[r²SCAN] Ir₂NbAl (space group No. 123): density = 14.30 g/cm³, energy above competing phases = -19 meV/atom, cohesive energy = 6.94 eV/atom, states at Fermi level = 0.42 per eV per atom
[r2SCAN+rVV10] Y2MgTe4 (space group R-3m): density = 5.27 g/cm³, energy above competing phases = 72 meV/atom, cohesive energy = 4.36 eV/atom
[r²SCAN] ZrOTe (space group No. 129): density = 6.28 g/cm³, energy above competing phases = 35 meV/atom, cohesive energy = 5.97 eV/atom
[r²SCAN] UHf₄C₅ (space group No. 166): density = 12.88 g/cm³, energy above competing phases = 10 meV/atom, cohesive energy = 7.81 eV/atom, states at Fermi level = 0.24 per eV per atom
[r²SCAN] double perovskite Ba₂YSbO₆: density = 6.42 g/cm³, energy above competing phases = -109 meV/atom, cohesive energy = 5.71 eV/atom
[r²SCAN] Ta5C4 (space group I4/m), no spin: density = 14.53 g/cm³, cohesive energy = 8.46 eV/atom, states at Fermi level = 0.313 per eV per atom
[r2SCAN+D4] Bi₃O₂S₃ (space group No. 139): density = 7.61 g/cm³, energy above competing phases = 32 meV/atom
[r²SCAN] La₂Zn₇Ga (space group No. 99): density = 6.90 g/cm³, energy above competing phases = 5 meV/atom, cohesive energy = 2.53 eV/atom, states at Fermi level = 0.54 per eV per atom
[r²SCAN] Sc₂Hf₃N₄ (space group No. 164): density = 9.67 g/cm³, energy above competing phases = 129 meV/atom, cohesive energy = 6.91 eV/atom, states at Fermi level = 0.32 per eV per atom
[GGA-PBEsol] MoSi2-type Zr₂Pd: density = 8.24 g/cm³, energy above competing phases = -36 meV/atom, states at Fermi level = 0.65 per eV per atom; vs expt.: Zr2Pd (amorphous): density 7.85 g/cm³ (melt-spun metallic glass, nominal composition)
[r2SCAN+U] Ba₇LuCu₂₄O₃₂ (space group No. 69): density = 5.70 g/cm³, energy above competing phases = 46 meV/atom, states at Fermi level = 0.17 per eV per atom
[r²SCAN] U₄Nb₄C₇ (space group No. 160), no spin: density = 11.54 g/cm³, cohesive energy = 7.16 eV/atom, states at Fermi level = 0.885 per eV per atom
[r2SCAN+rVV10] TaNi₂Te₂ (space group No. 62): density = 9.30 g/cm³, energy above competing phases = 3 meV/atom, cohesive energy = 5.02 eV/atom, states at Fermi level = 0.46 per eV per atom
[r²SCAN] TiCoP (space group No. 62): density = 6.36 g/cm³, energy above competing phases = -153 meV/atom, cohesive energy = 5.40 eV/atom, states at Fermi level = 0.17 per eV per atom
[r2SCAN+rVV10] Li₂Ac₂Sn₃ (space group No. 63): density = 7.02 g/cm³, energy above competing phases = -5 meV/atom, cohesive energy = 3.82 eV/atom, states at Fermi level = 0.20 per eV per atom
[r²SCAN] pentacopper silicide (space group No. 189): density = 8.31 g/cm³, energy above competing phases = 15 meV/atom, cohesive energy = 4.08 eV/atom, states at Fermi level = 0.31 per eV per atom; vs expt.: Cu5Si (cubic, P4332): density 7.9 g/cm³
[r²SCAN] YNb₄S₈ (space group No. 194): density = 4.43 g/cm³, cohesive energy = 5.67 eV/atom, states at Fermi level = 0.306 per eV per atom
[r²SCAN] Mn₃Al₂B₂ (space group No. 65), no spin: density = 5.84 g/cm³, cohesive energy = 4.40 eV/atom, states at Fermi level = 0.759 per eV per atom
[r²SCAN] Tb₅Zn₄Tl (space group No. 123): density = 8.93 g/cm³, energy above competing phases = 12 meV/atom, states at Fermi level = 0.81 per eV per atom
[r2SCAN+rVV10] Ba₂Cd₆In (space group No. 164): density = 7.11 g/cm³, energy above competing phases = 32 meV/atom, cohesive energy = 2.00 eV/atom, states at Fermi level = 0.48 per eV per atom
[r2SCAN+U] spinel MnFe2O4 (space group Fd-3m): density = 4.93 g/cm³, energy above competing phases = -39 meV/atom; vs expt.: density 5.1 g/cm³ (jacobsite)
[r²SCAN] CeTc₄P₂ (space group No. 136): density = 9.05 g/cm³, energy above competing phases = 32 meV/atom, cohesive energy = 5.87 eV/atom, states at Fermi level = 0.67 per eV per atom
[r²SCAN] bismuth oxysulfide (space group No. 58): density = 8.87 g/cm³, energy above competing phases = -29 meV/atom, cohesive energy = 3.68 eV/atom
[GGA-PBEsol] Ti₄BN₂ (space group No. 63): density = 5.08 g/cm³, energy above competing phases = 44 meV/atom, states at Fermi level = 0.42 per eV per atom